DFT results

AgGa5Te8 (P-42m) / PET-OMat-S (machine-learned potential) / c44 17.31 GPa / Poisson's ratio (Voigt–Reuss–Hill average) 0.263 / polycrystalline longitudinal sound velocity 2.933 km s⁻¹ / aggregate shear-wave velocity V_S 1.664 km s⁻¹ / Debye temperature (elastic) 172.7 K
β-CoGa, at 3 GPa / PBEsol / c44 130.7 GPa / Poisson's ratio (Voigt–Reuss–Hill average) 0.336 / polycrystalline longitudinal sound velocity 5.838 km s⁻¹ / aggregate shear-wave velocity V_S 2.904 km s⁻¹ / Debye temperature (elastic) 432.5 K
SrRuGe3 (I4mm) / PET-OMat-S (machine-learned potential) / c44 26.44 GPa / Poisson's ratio (Voigt–Reuss–Hill average) 0.336 / polycrystalline longitudinal sound velocity 4.092 km s⁻¹ / aggregate shear-wave velocity V_S 2.033 km s⁻¹ / Debye temperature (elastic) 246.7 K
Ti2CoAl8 (P4/mmm) / EAM (force field) / c44 26.30 GPa / Poisson's ratio (Voigt–Reuss–Hill average) 0.355 / polycrystalline longitudinal sound velocity 5.420 km s⁻¹ / aggregate shear-wave velocity V_S 2.569 km s⁻¹ / Debye temperature (elastic) 333.8 K
TiFe3Al2 (P4/mmm) / EAM (force field) / c44 65.16 GPa / Poisson's ratio (Voigt–Reuss–Hill average) 0.320 / polycrystalline longitudinal sound velocity 4.966 km s⁻¹ / aggregate shear-wave velocity V_S 2.555 km s⁻¹ / Debye temperature (elastic) 355.5 K
AuLiCu2 (P4/mmm) / PET-OMAD-S (machine-learned potential) / c44 63.48 GPa / Poisson's ratio (Voigt–Reuss–Hill average) 0.319 / polycrystalline longitudinal sound velocity 4.010 km s⁻¹ / aggregate shear-wave velocity V_S 2.065 km s⁻¹ / Debye temperature (elastic) 294.3 K
Cd3Pt4Al (I4/mmm) / PET-OMAD-S (machine-learned potential) / c44 65.97 GPa / Poisson's ratio (Voigt–Reuss–Hill average) 0.349 / polycrystalline longitudinal sound velocity 4.020 km s⁻¹ / aggregate shear-wave velocity V_S 1.937 km s⁻¹ / Debye temperature (elastic) 256.9 K
CuPtF6 (R-3) / SevenNet-0 (machine-learned potential) / c44 12.24 GPa / Poisson's ratio (Voigt–Reuss–Hill average) 0.345 / polycrystalline longitudinal sound velocity 2.827 km s⁻¹ / aggregate shear-wave velocity V_S 1.375 km s⁻¹ / Debye temperature (elastic) 195.5 K
WIr2Ni (P4/mmm) / PET-OMat-S (machine-learned potential) / c44 131.9 GPa / Poisson's ratio (Voigt–Reuss–Hill average) 0.314 / polycrystalline longitudinal sound velocity 5.014 km s⁻¹ / aggregate shear-wave velocity V_S 2.610 km s⁻¹ / Debye temperature (elastic) 360.5 K
MgCuZn2Se4 (I-42m) / PBEsol / c44 23.01 GPa / Poisson's ratio (Voigt–Reuss–Hill average) 0.392 / polycrystalline longitudinal sound velocity 4.060 km s⁻¹ / aggregate shear-wave velocity V_S 1.710 km s⁻¹ / Debye temperature (elastic) 203.6 K
ScNbC2 (R-3m) / PET-OMat-S (machine-learned potential) / c44 165.3 GPa / Poisson's ratio (Voigt–Reuss–Hill average) 0.206 / polycrystalline longitudinal sound velocity 8.776 km s⁻¹ / aggregate shear-wave velocity V_S 5.337 km s⁻¹ / Debye temperature (elastic) 769.1 K
SrAl2Se4 (I422) / PET-OMat-S+D3(BJ) (machine-learned potential) / c44 24.81 GPa / Poisson's ratio (Voigt–Reuss–Hill average) 0.233 / polycrystalline longitudinal sound velocity 3.929 km s⁻¹ / aggregate shear-wave velocity V_S 2.317 km s⁻¹ / Debye temperature (elastic) 258.0 K
Cd5HgSe4Te2 (P3m1) / SevenNet-0 (machine-learned potential) / c44 9.49 GPa / Poisson's ratio (Voigt–Reuss–Hill average) 0.385 / polycrystalline longitudinal sound velocity 3.012 km s⁻¹ / aggregate shear-wave velocity V_S 1.303 km s⁻¹ / Debye temperature (elastic) 137.8 K
Hg3Mg3Se5Te (P3m1) / MACE-MPA-0 (machine-learned potential) / c44 13.37 GPa / Poisson's ratio (Voigt–Reuss–Hill average) 0.337 / polycrystalline longitudinal sound velocity 3.252 km s⁻¹ / aggregate shear-wave velocity V_S 1.613 km s⁻¹ / Debye temperature (elastic) 173.0 K
MgHg3Se3Te (P3m1) / AM05 / c44 10.88 GPa / Poisson's ratio (Voigt–Reuss–Hill average) 0.374 / polycrystalline longitudinal sound velocity 3.064 km s⁻¹ / aggregate shear-wave velocity V_S 1.373 km s⁻¹ / Debye temperature (elastic) 147.8 K
Y3CuGa2Al3 (P-62m) / PET-OMAD-S (machine-learned potential) / c44 74.64 GPa / Poisson's ratio (Voigt–Reuss–Hill average) 0.219 / polycrystalline longitudinal sound velocity 5.354 km s⁻¹ / aggregate shear-wave velocity V_S 3.212 km s⁻¹ / Debye temperature (elastic) 394.6 K